First-principles data

Formula, Space group, Case, Method, Result
Fe2Pd3Ag3, P4mm, -, DFT (PBE), formation enthalpy 0.1 eV per atom
Cd3Zn3S5Se, P3m1, -, MACE-MPA-0 (machine-learned potential), formation enthalpy -0.7 eV per atom
In3Al5Sb8, Cm, -, DFT (PBEsol), D_calc 4.857 g cm⁻³; nearest-neighbor distance averaged over all atoms 2.689 angstrom; cell length a 29.13 angstrom; cell length b 4.450 angstrom; c lattice constant 7.694 angstrom; lattice parameter β (conventional cell) 95.03 degrees
Nb3V2N5, Amm2, +1% (100) biaxial strain, DFT (PBEsol), calculated energy gap 0.0 eV